{"formula": "α-quartz SiO₂", "sg": "P3₂21", "case": "F_O-Hf_Si, charge 0, spin 1/2, about C1 symmetry, nucleus: O with 2 Si at 1.62 Å, 1.62 Å from the atom with the most spin, the lower in isotropic coupling's size of 2 such", "xc": "r²SCAN on HSE06 geometries", "remark": "this charge is never the stable one", "¹⁷O quadrupole coupling constant [MHz]": -5.31, "atomic spin population (Voronoi partitioning) [electrons]": 0.028}
{"formula": "alpha-Al2O3", "sg": "R-3c", "case": "N on O's site next to interstitial Cu, charge +3, spin 3/2, about C1 symmetry, nucleus: O with 4 Al at 1.89 to 2.17 Å and 1 Cu at 1.93 Å, 2.75 Å from the atom with the most spin", "xc": "r²SCAN on HSE06 geometries", "remark": "the sign means little, as η is near 1", "¹⁷O quadrupole coupling constant [MHz]": -3.15}
{"formula": "HfZrO₄", "sg": "Pc", "case": "C_O-Si_Hf, polar orthorhombic phase, Hf and Zr in alternate (001) planes, charge -1, spin 1/2, on the O site with 2 Hf and 2 Zr at a mean 2.19 Å, about C1 symmetry, nucleus: O with 2 Hf at 2.07 to 2.12 Å and 1 Zr at 2.14 Å, 4.39 Å from the atom with the most spin", "xc": "r²SCAN on HSE06 geometries", "remark": "this charge is never the stable one", "¹⁷O quadrupole coupling constant [MHz]": 1.59, "atomic spin population (Voronoi partitioning) [electrons]": 0.015}
{"formula": "m-HfO₂", "case": "N_O-Nb_Hf, charge -1, spin 1/2, on the O site with 4 Hf at a mean 2.20 Å, about C1 symmetry, nucleus: O with 3 Hf at 2.13 to 2.25 Å and 1 Nb at 2.17 Å, 2.17 Å from the atom with the most spin", "xc": "DD-PBE0 on HSE06 geometries", "remark": "the sign means little, as η is near 1", "¹⁷O quadrupole coupling constant [MHz]": -1.27}
{"formula": "α-quartz GeO2", "sg": "P3121", "case": "Al on Ge's site next to F on O's site, charge -1, spin 1/2, about C1 symmetry, nucleus: O with 1 Ge at 1.71 Å and 1 Al at 1.74 Å, 3.23 Å from the atom with the most spin", "xc": "r²SCAN on HSE06 geometries", "remark": "this charge is never the stable one", "¹⁷O quadrupole coupling constant [MHz]": -6.61, "atomic spin population (Voronoi partitioning) [electrons]": 0.019}
{"formula": "wurtzite ZnO", "sg": "P63mc", "case": "Re on Zn's site, charge +3, spin 1, about C3v symmetry, nucleus: O with 3 Zn at 1.98 to 1.99 Å and 1 Re at 2.10 Å, 2.1 Å from the atom with the most spin", "xc": "r²SCAN on HSE06 geometries", "¹⁷O quadrupole coupling constant [MHz]": -1.10, "atomic spin population (Voronoi partitioning) [electrons]": 0.041}
{"formula": "HfSiO4", "sg": "I41/amd", "case": "Co on Hf's site, charge -1, spin 2, about C2v symmetry, nucleus: O with 1 Si at 1.59 Å and 1 Hf at 2.01 Å, 2.64 Å from the atom with the most spin, mean of 2 alike", "xc": "r²SCAN on HSE06 geometries", "¹⁷O quadrupole coupling constant [MHz]": -3.19, "atomic spin population (Voronoi partitioning) [electrons]": 0.022}
{"formula": "hexagonal La₂O₃", "sg": "P3̄m1", "case": "Hf_La-Hf_La, charge +1, spin 1/2, about C1 symmetry, nucleus: O with 1 Hf at 2.05 Å and 3 La at 2.39 to 2.46 Å, 2.05 Å from the atom with the most spin, mean of 2 alike", "xc": "r²SCAN on HSE06 geometries", "remark": "this charge is never the stable one; the sign means little, as η is near 1", "¹⁷O quadrupole coupling constant [MHz]": 0.60}
{"formula": "baddeleyite (ZrO₂)", "case": "Mo_Zr defect, charge +1, spin 1/2, about C1 symmetry, nucleus: O with 3 Zr at 2.17 to 2.29 Å, 1 Mo at 2.19 Å and 1 O at 2.43 Å, 2.19 Å from the atom with the most spin", "xc": "r²SCAN on HSE06 geometries", "¹⁷O quadrupole coupling constant [MHz]": -1.96, "atomic spin population (Voronoi partitioning) [electrons]": 0.009}
{"formula": "beta-Ga₂O₃", "case": "Ge_Ga-Oᵢ, charge 0, spin 1/2, on the Ga site with 4 O at a mean 1.84 Å, about C1 symmetry, nucleus: O with 1 Ge at 1.88 Å, 1 Ga at 1.99 Å and 1 O at 2.00 Å, part of the defect and with the most spin", "xc": "r²SCAN on HSE06 geometries", "remark": "this charge is never the stable one", "¹⁷O quadrupole coupling constant [MHz]": -9.07, "atomic spin population (Voronoi partitioning) [electrons]": 0.583}
{"formula": "rock-salt MgO", "case": "F_O-N_O, charge +1, spin 1/2, about C2 symmetry, nucleus: O with 6 Mg at 2.09 to 2.11 Å, 3.02 Å from the atom with the most spin, mean of 2 alike", "xc": "DD-PBE0 on HSE06 geometries", "remark": "the sign means little, as η is near 1", "¹⁷O quadrupole coupling constant [MHz]": 0.14}
{"formula": "c-In₂O₃", "case": "Mo_In defect, charge +1, spin 1, on the In site with 6 O at a mean 2.19 Å, about C2 symmetry, nucleus: O with 1 Mo at 2.01 Å and 3 In at 2.24 to 2.30 Å, 2.01 Å from the atom with the most spin, mean of 2 alike", "xc": "HSE06", "remark": "the sign means little, as η is near 1", "¹⁷O quadrupole coupling constant [MHz]": 2.78, "asymmetry parameter η": 0.94}
{"formula": "anatase TiO2", "sg": "I41/amd", "case": "N on O's site next to Y on Ti's site, charge -1, spin 1/2, about C2v symmetry, nucleus: O with 2 Ti at 1.85 to 1.93 Å and 1 Y at 2.14 Å, 2.73 Å from the atom with the most spin, mean of 2 alike", "xc": "r²SCAN on HSE06 geometries", "remark": "this charge is never the stable one", "¹⁷O quadrupole coupling constant [MHz]": -0.49, "atomic spin population (Voronoi partitioning) [electrons]": 0.004}